We ran r2SCAN on tetragonal Ga3Al2As5 (I-4m2) ((001) plane strained biaxially by +2%) and found that its E_strain is 6.539 meV/atom and its mean in-plane stress (negative in compression) is 2.289 GPa.